| formula | symmetry | case | method | phonon-limited in-plane resistivity ρab at room temperature [micro-ohm cm] | phonon contribution to the c-axis resistivity at room temperature [micro-ohm cm] | dimensionless electron–phonon coupling λel-ph | 300 K electron mean free path [nm] |
|---|---|---|---|---|---|---|---|
| TiZn₃ | P6₃/mmc, no. 194 | using the ZrZn₃ cell parameters | r2SCAN | 51.44 | 58.56 | 0.647 | 3.437 |
| HfZr₃CN₃ | P3m1, no. 156 | - | r2SCAN | 36.53 | 16.76 | 0.534 | 6.328 |